Simulation summary

| Formula | Symmetry | Functional | Remark | Formation energy [eV atom⁻¹] |
|---|---|---|---|---|
| rhombohedral Al$_{4}$Co$_{2}$Rh | R$\bar{3}$m | vdW-DF | doubtful: it includes the strain energy of another functional's geometry | -0.57 |